First-principles data

## Ta$_{3}$In intermetallic in P4/mmm, No. 123, (1 1 0) surface, 12.1 Å thick film
HSE06 results
remark: doubtful: it includes the strain energy of another functional's geometry
surface energy: 2.13 J/m2

## La6GeSe5 in C2/m, (010) surface, 6.4 Å film
r2SCAN results
surface energy: 0.86 J/m2

## yttrium cobalt ruthenium germanide YCoRuGe$_{2}$ in I-4m2, No. 119, (1 0 0) surface, 4.0 Å thick film
HSE06 results
remark: doubtful: it includes the strain energy of another functional's geometry
surface energy: 1.51 J/m2

## Y2PtTe in R-3m, (11-20) surface, 8.2 Å film
r2SCAN+D3(BJ) results
surface energy: 1.16 J/m2

## uranium silicide U$_{3}$Si in I4/mcm, No. 140, (1 0 1) surface, 4.8 Å thick film
r2SCAN results
surface energy: 1.68 J/m2

## strontium yttrium copper selenide SrYCuSe$_{3}$ in P2$_{1}$/m, No. 11, (0 1 0) surface, 8.1 Å thick film
HSE06 results
surface energy: 0.69 J/m2

## IrPt intermetallic in R-3m, No. 166, (10-11) surface, 4.7 Å thick film
PET-OMat-S (machine-learned potential) results
surface energy: 1.97 J/m2

## zirconium tungsten nitride Zr$_{3}$W$_{3}$N$_{4}$ in C2, No. 5, (1 0 0) surface, 11.8 Å thick film
MACE-MPA-0 (machine-learned potential) results
surface energy: 1.73 J/m2